| Compound | Symmetry | Method | Result |
|---|---|---|---|
| Ca3AgAu4 | P4/mmm | DFT-r2SCAN | absorption of a small sphere in water (400 to 700 nm) 32 μm²/μm³; absorption of a small sphere in water (700 to 1350 nm) 6.7 μm²/μm³ |
| Ba₂SnBr | C2/m | r²SCAN+rVV10 | permittivity at 633 nm (ε1) 6.0; permittivity at 633 nm (ε2) 8.6 |
| NpTe₂ | P4/nmm | r²SCAN+rVV10 | states at the Fermi level per eV per atom of its element (Np 6d) 0.081; states at the Fermi level per eV per atom of its element (Np 5f) 0.14; states at the Fermi level per eV per atom of its element (Te 5s) 0.009; states at the Fermi level per eV per atom of its element (Te 5p) 0.17 |
| Ga₆GeTe₁₀ | C2 | DFT-HSE06 | computed least direct gap 1.53 eV; computed band gap with spin-orbit coupling 1.24 eV; computed least direct gap with spin-orbit coupling 1.36 eV |